First-principles data

PBEsol gives Zr3W [No. 71] a density of states within about 0.2 eV of the Fermi level of 1.170 states/eV per atom and a mean Fermi velocity of 3.734 10⁵ m/s.
r2SCAN+SOC gives HfZr2CoNi2Al3 [No. 38] ((001) plane strained biaxially by +2%, remaining dimensions unchanged) a density of states within about 0.2 eV of the Fermi level of 0.649 states/eV per atom, an energy relative to the unstrained cell of 12.76 meV/atom and a mean in-plane stress, positive in tension of 6.234 GPa.
OFR2 gives CrTi2ZrN4 [R3m] a density of states within about 0.2 eV of the Fermi level of 0.322 states/eV per atom, a spin polarisation near the Fermi level of -19.25 % and a largest spin moment on one atom of 2.312 μB.
WC predicts that Pd2CuIn [No. 123] (biaxially strained by +2% in the (110) plane) has a density of states within about 0.2 eV of the Fermi level of 0.225 states/eV per atom and a mean Fermi velocity of 5.716 10⁵ m/s.
SOGGA11 predicts that Cd5S3SeTe [No. 160] (under 2 GPa) has a density of states within about 0.2 eV of the Fermi level of 0.102 states/eV per atom.
PBEsol predicts that YGaPbSi [No. 123] has a density of states within about 0.2 eV of the Fermi level of 0.484 states/eV per atom, a shear modulus (Hill average) of 28.47 GPa, a Young's modulus (Hill average) of 74.72 GPa, an elastic constant C11 of 105.1 GPa, an elastic constant C12 of 60.56 GPa and an elastic constant C13 of 43.54 GPa.
LDA gives Cu4N [Pm-3m] (on the lattice of Co4N) a density of states within about 0.2 eV of the Fermi level of 0.259 states/eV per atom.
BEEF-vdW gives Pb3CdBi [No. 11] a density of states within about 0.2 eV of the Fermi level of 0.538 states/eV per atom.
r2SCAN+D3(BJ)+SOC gives Sr2IrPt3In4 [No. 115] (under 3 GPa) a density of states within about 0.2 eV of the Fermi level of 0.481 states/eV per atom.
PBEsol gives A15 Cr3Rh [Pm-3n] (+0.5% biaxial strain in the (001) plane) a density of states within about 0.2 eV of the Fermi level of 1.597 states/eV per atom, an energy relative to the unstrained cell of 1.008 meV/atom and a mean in-plane stress, positive in tension of 2.564 GPa.
PBEsol predicts that Ti3Ni2Si3Ge [Cm] (on the lattice of Hf3Ni2Si3Ge) has a density of states within about 0.2 eV of the Fermi level of 0.572 states/eV per atom.
HSE06 gives Y3PbC [No. 221] (biaxially strained by -1.6% in the (110) plane) a density of states within about 0.2 eV of the Fermi level of 0.367 states/eV per atom.